Task: estimate the RPBE on rescaled r2SCAN geometries result for He trapped at a vacancy of Sc in ScAl (space group Pm-3m) (He next to 8 Al and 6 Sc) (remark: not checked against measurements).
Answer: binding energy of interstitial He to the vacancy (positive if they attract, without zero-point energy) 1.76 eV and binding energy of interstitial He to the vacancy (positive if they attract, with zero-point energy from r2SCAN) 1.79 eV

Q: What does RPBE on rescaled r2SCAN geometries give for the bound He–vacancy pair, with the vacancy on the Si site, in TiSi2 (space group Cmcm) (symmetry-distinct Si site of lowest energy, 6 He–Ti and 6 He–Si contacts) (remark: not checked against measurements)?
A: The binding energy of interstitial He to the vacancy (positive if they attract, without zero-point energy) is 2.22 eV and the binding energy of interstitial He to the vacancy (positive if they attract, with zero-point energy from r2SCAN) is 2.27 eV.